Simulation summary

r2SCAN+rVV10 run on ZrPtS2Se2 in Pm (remark: doubtful) finished: mean electron mass = 0.49 electron masses
GLLB-SC run on rock-salt SrSe in Fm-3m, -2.4% uniaxial strain along [001] (remark: doubtful) finished: mean electron mass = 0.41 electron masses
DFT (LDA) run on ordered AlAs₀.₂₅P₀.₇₅ in P4̄3m finished: mean electron mass = 0.29 electron masses
DFT-PBEsol run on ordered Ge₀.₂₅Si₀.₇₅ in P3m1 (remark: doubtful: the gap is so narrow that the bands may be inverted) finished: mean electron mass = 0.29 electron masses
DFT-PBE run on ordered ZnSn₀.₅Ge₀.₅O₃ in R3 finished: mean electron mass = 0.18 electron masses
DFT (LDA) run on scandium niobate (ScNbO₄) in P4̄m2, at p = 2 GPa (remark: doubtful) finished: mean electron mass = 0.59 electron masses
DFT (LDA) run on hafnium nickel tin (HfNiSn) in F4̄3m, with the lattice vectors of HfPdSn finished: mean electron mass = 0.55 electron masses
DFT-r2SCAN run on ordered Zr₀.₅Ti₀.₅O₂ in I4̄m2, (001) biaxial strain, ε = +2% finished: mean electron mass = 0.80 electron masses